r²SCAN gives YNiPt4 (space group Cmmm) (remark: doubtful: it includes the strain energy of another functional's geometry) a ΔE_f of -0.73 eV per atom. PET-OMat-S (machine-learned potential) predicts that cubic BiSb₃ (space group Fm-3m, cubic) has a ΔE_f of 0.26 eV per atom.